Computed values

At the PBE level, orthorhombic ordered Zr0.5Ti0.5Si [Pmn2_1, no. 31] (-2.4% biaxial strain in the (001) plane) shows a longest distance from Si to its first shell of neighbours of 2.922 Å and a strain normal to the (001) plane of 1.297 %.

At the PBEsol level, L12 AuCu3 [Pm-3m] shows a lattice constant a of 3.715 Å, a density of 12.55 g/cm³ and a mean distance to the nearest neighbour of 2.627 Å. As measured, it has a = 3.753 Å (auricupride, synthetic).

At the r²SCAN level, cubic ZrSn3C4 [P-43m, no. 215] (remark: doubtful: the result may have an error that comes from the set-up or the analysis) shows a mean electron mass of 0.46 electron masses.

According to PET-OMat-S (machine-learned potential), tetragonal CdSnN2 (cadmium tin nitride) [P-4m2, no. 115] has a shear modulus (Hill average) of 51.03 GPa, a Young's modulus (Hill average) of 133.6 GPa, an elastic constant C11 of 206.0 GPa, an elastic constant C12 of 47.57 GPa, an elastic constant C13 of 94.23 GPa and an elastic constant C33 of 167.9 GPa.

According to GW (G0W0@PBEsol), tetragonal AlBN2 [P-4m2, no. 115] (-2.4% biaxial strain in the (001) plane) has a computed smallest direct gap of 4.762 eV.

According to PBEsol, tetragonal HfNi2Si2 [I4/mmm, no. 139] has a volume of 13.2 Å³ per atom.

At the LAK level, orthorhombic VNbO4 [Cmmm, no. 65] (remark: doubtful: the cells may be in different spin or electronic states, so their differences needn't come from the stated change) shows a density of states within about 0.2 eV of the Fermi level of 0.115 states/eV per atom and a spin polarisation near the Fermi level of 86.92 %.

At the PBEsol level, cubic NaMg4Sc [F-43m, no. 216] (-2.4% uniaxial strain along [111]) shows a density of states within about 0.2 eV of the Fermi level of 0.864 states/eV per atom, an energy relative to the unstrained cell of 3.433 meV/atom and a uniaxial stress, positive in tension of -1.729 GPa.